First-principles data

formula	space group	case	method	extinction ratio of the wire grid at 193 nm [dB]	wire-grid polarizer transmittance at 193 nm [%]
rock-salt YAs	-	-	Meep, on r²SCAN	21.5	29
cubic YPtBi	F-43m	-	Meep, on r²SCAN	21.0	34
orthorhombic La<sub>7</sub>Sn<sub>3</sub>N<sub>2</sub>	Cmmm	gap: HSE06, wavelength: 193, period: 100, width: 30, height: 150	Meep, on r²SCAN	11.2	26
rhombohedral Sc<sub>2</sub>GeTe<sub>4</sub>	R-3m	-	Meep, on r²SCAN with the gap of HSE06	7.5	22
monoclinic BaCrF<sub>7</sub>	P2<sub>1</sub>/c	-	Meep, on r²SCAN	10.0	46
orthorhombic PtGeS	Pca2<sub>1</sub>	-	Meep, on r²SCAN+rVV10 with the gap of HSE06	24.0	30
rhombohedral Y<sub>6</sub>WO<sub>12</sub>	R-3	-	Meep, on r²SCAN with the gap of HSE06	13.2	47
V4Zn5	I4/mmm	-	Meep, on r²SCAN	17.1	34
tetragonal Ta<sub>4</sub>MoMn	P4/mmm	-	Meep, on r²SCAN	21.2	40
orthorhombic Sc<sub>2</sub>ZnSi<sub>3</sub>	Fmmm	-	Meep, on r²SCAN	19.9	35
orthorhombic PrGa<sub>4</sub>	Imma	-	Meep, on r²SCAN	10.4	30
Sr2Pd3Bi5	Ibam	-	Meep, on r²SCAN+rVV10	13.9	27
trigonal Ti<sub>3</sub>CN<sub>2</sub>	P-3m1	-	Meep, on r²SCAN	26.5	29
triclinic NiV<sub>11</sub>O<sub>18</sub>	P1	-	Meep, on r²SCAN+U	37.1	22
inverse Heusler Fe<sub>2</sub>CoSi	F-43m	-	Meep, on r²SCAN	29.1	27
tetragonal Li<sub>2</sub>IrIn<sub>8</sub>	P4/mmm	-	Meep, on r²SCAN	5.9	25